First-principles data

Task: estimate the r2SCAN result for tetragonal Cd1 F6 Na1 Tl1 (P42nm, tetragonal).
Answer: calculated E_g (direct) 3.58 eV and calculated band gap including spin-orbit coupling 3.29 eV

Q: What does r2SCAN+U shifted to the HSE06 gap give for trigonal F6 Fe1 Li1 Mn1 (P321, trigonal)?
A: The ordinary-ray index of refraction at a wavelength of 589 nm is 1.62 and the refractive index at 589 nm for light polarized along c is 1.61.

Q: What does r2SCAN + spin-orbit coupling give for orthorhombic Co1 Ir6 Ni5 (Immm, orthorhombic)?
A: The orbital magnetic moment of cobalt with spins along c is 0.089 μB and the cobalt orbital moment m_orb for S ∥ a is 0.068 μB.

Q: What does r2SCAN shifted to the HSE06 gap + spin-orbit coupling give for rhombohedral Cl1 Fr2 I1 (R-3m, rhombohedral)?
A: The absorption threshold for vertical transitions at α = 1 μm⁻¹ is 4.42 eV, the calculated absorption onset energy minus bandgap is 0.13 eV, the absorption threshold for vertical transitions at α = 10 μm⁻¹ is 5.44 eV, the direct absorption coefficient at 589 nm is 0.00 per μm and the ideal solar cell efficiency η (thickness L = 0.5 μm, direct absorption) is 0.0 %.